r²SCAN gives CoPt<sub>2</sub>Si<sub>3</sub>Ti<sub>3</sub> (P3m1) (+1% biaxial strain in the (0001) plane) a density of states within about 0.2 eV of the Fermi level of 0.546 states/eV per atom, an energy relative to the unstrained cell of 2.030 meV/atom and a mean in-plane stress, positive in tension of 2.163 GPa.
HSE06 predicts that AlGaN<sub>3</sub>Sc (P3m1) (+1.8% shear strain between [0001] and [11-20]) has a calculated smallest direct gap of 3.184 eV.
PET-OMat-S (machine-learned potential) gives Ir<sub>2</sub>Ta (Cmmm) (-4.5% uniaxial strain along [100], other dimensions held) an energy relative to the unstrained cell of 46.85 meV/atom and a uniaxial stress, positive in tension of -22.57 GPa.
HISS+SOC predicts that Al<sub>3</sub>K<sub>2</sub> (I4/mmm) has a calculated band gap of 0.62 eV.
SevenNet-l3i5 (machine-learned potential) gives Ca<sub>3</sub>O<sub>4</sub>Sr (Pm-3m) an energy of formation of -2.86 eV per atom.
LDA predicts that AsLi<sub>2</sub>S<sub>4</sub>Tl (I-42m) (+1.5% biaxial strain in the (100) plane) has a mean electron mass of 0.98 electron masses.
EAM (force field) predicts that Fe9Co2Pd (P4/mmm) has a volume of 11.8 Å³ per atom.
PBEsol gives In<sub>4</sub>S<sub>4</sub>Si (Cc) a shortest distance from In to its first shell of neighbours of 2.730 Å and a longest distance from In to its first shell of neighbours of 3.659 Å.
PET-OMat-S+D3(BJ) (machine-learned potential) predicts that Cl<sub>4</sub>S<sub>2</sub>Sc<sub>4</sub>SeTe (Cm) has a volume of 24.2 Å³ per atom.
r²SCAN predicts that MgCd3Se3Te (Pmm2) (+1% biaxial strain in the (001) plane, other dimensions held) has a mean distance to the nearest neighbour of 2.835 Å, a shortest distance from Cd to its first shell of neighbours of 2.846 Å and a longest distance from Cd to its first shell of neighbours of 3.002 Å.
HSEsol predicts that GeSi<sub>3</sub>Ti<sub>3</sub>Zr (Pm) (+5.4% shear strain between [100] and [010]) has a calculated band gap of 0.00 eV.
MACE-MPA-0 (machine-learned potential) gives BrI<sub>2</sub>Pt (C2/c) (+2% biaxial strain in the (001) plane, other dimensions held) an energy relative to the unstrained cell of 1.204 meV/atom and a mean in-plane stress, positive in tension of 0.258 GPa.
PBEsol+DMFT predicts that C<sub>4</sub>Ta<sub>3</sub>V (Pm-3m) has a largest lasting moment of a d shell in the paramagnet of 0.296 μB, a largest instantaneous moment of a d shell of 1.800 μB and a mass enhancement of the quasiparticles of 1.191.
rev-vdW-DF2 predicts that CuF<sub>2</sub>H<sub>4</sub>O<sub>2</sub> (C2/m) has a volume of 8.5 Å³ per atom.
PBEsol gives AlGaInIr<sub>2</sub>PdTa<sub>3</sub> (Pm) (+1.5% uniaxial strain along [001], other dimensions held) a calculated band gap of 0.00 eV.
HSE06+D3(BJ) gives SnSc6Te10 (R-3m) a calculated smallest direct gap of 1.332 eV.